DFT results

- amorphous SiO2 with 4.1 F per nm², intact adsorbed HfCp(NMe2)3, coverage 0.69 per nm²: r2SCAN on r2SCAN+rVV10 geometries (remark: one small patch, and a learned potential made the glass; the surface is metastable, as it has a lower form) change in the vacuum energy level from the adsorbate-free to the adsorbate-covered surface -0.98 eV
- amorphous HfOF$_2$ model, ligand transfer F* + Sn(acac)2 → acac* + SnF(acac), which hands acac to a top Hf atom (originally bonded to 6 F), 1.39 nm² cell: rev-vdW-DF2//r2SCAN+rVV10 (remark: r2SCAN+rVV10 missed its lab check on barriers; a lower path may exist; a more strongly bound state lies off this path; one site of one small amorphous model) overall barrier height with desorption, max(E$_j$ − E$_i$) for state j after state i 0.74 eV
- (111) face of silicon with one chlorine atom bonded to each outermost atom, recoil ejection of Si from the surface, kick along the outward normal to the Si atom, which has 4 Si-Si bonds to the surface and lies 2.83 Å below the highest atom, 1.15 nm² cell at 0 K: r2SCAN+rVV10 on r2SCAN geometries (remark: the same calculation in r2SCAN missed its lab check on differences between elements' cohesive energies) ΔE for removal of neutral Si to infinity (all atoms frozen) 9.10 eV
- sapphire (Al$_2$O$_3$), (Ga$_{Al}$–Ga$_{Al}$) defect complex, charge +1, spin 1/2, about C1 symmetry, nucleus: Al with 6 O at 1.85 to 1.97 Å, 3.31 Å from the atom with the most spin: DFT-HSE06 (remark: the isotropic part lacks core polarization) ²⁷Al isotropic hyperfine coupling constant -7.70 MHz, ²⁷Al dipolar hyperfine coupling b (A$_∥$ = a$_{iso}$ + 2b) 0.56 MHz
- gas-phase reaction WOF4(PH3) → WOF4 + PH3: a collision-limit estimate on PBE0-D3(BJ) (remark: not checked against measurements; at the collision or kT/h limit) upper bound on log10(k∞/s⁻¹) at 400 °C 13.1
- amorphous ternary oxide containing indium and zinc in a mole ratio of 1 to 2, O atom (neighbours Zn at 1.93 Å (which has 4 O), Zn at 1.98 Å (4 O), In at 2.02 Å (5 O), Zn at 2.18 Å (5 O)), defect-free, quenched sample 5, 1 eV broadening, energy scale calibrated to ZnO's measured peak: r2SCAN with half a core hole (remark: not checked against measurements; a learned potential made the glass) O K-edge absorption cross section at the 1st of 4 peaks 0.91 Mb, σ$_{peak}$ (O K-edge, 2nd of 4 peaks) 0.93 Mb, O K-edge XAS peak height (absolute cross section, 3rd of 4 peaks) 0.84 Mb, O K-edge NEXAFS peak height (absolute cross section, 4th of 4 peaks) 0.45 Mb
- adsorbed Cl atom on the mixed Co–Si termination of CoSi(100) in the presence of preadsorbed O (10.2 atoms nm⁻²), 1.17 nm² cell: rev-vdW-DF2 (remark: the surface itself rearranges; the layer rearranges into a lower form than its reference; may include a further rebuilding of the surface) adsorption-induced work function shift Δφ 0.11 eV
- α-AlF3(01-12) with one added AlF3 unit, reaction Al(OiPr)* + F* + iPrOH(g) → Al(OiPr)2* + HF(g) at the added Al atom (originally bonded to 5 F), 1.92 nm² cell: ωB97M-V//r2SCAN+rVV10 (remark: not checked against measurements) ΔE$_{rxn}$ for the ligand-uptake step -0.18 eV